Simulation summary

amorphous In-Ga oxide (In:Ga = 1:2), O atom (bonded to 2 In and 1 Ga; 3.88 Å from the defect) at interstitial H (charge -1; as a hydroxyl; nearest metals Ga at 2.5 Å, Ga at 2.5 Å, Ga at 2.5 Å, Ga at 2.6 Å and In at 2.8 Å) | LAK on r2SCAN geometries (remark: such values missed their lab check; a learned potential made the glass; metals trap two of the electrons, and in HSE06 such forms are almost never as stable as charge +1; includes a lasting rearrangement of the glass) | C_Q (e²qQ/h) of ¹⁷O: 3.90 MHz